DFT results

Compound	Case	Theory	Remark	q (only stable state) [e]
alpha-tin(II) oxide	K-N pair ($\mathrm{K_{Sn}}$–$\mathrm{N_{O}}$)	HSE	shallow levels aren't counted	-2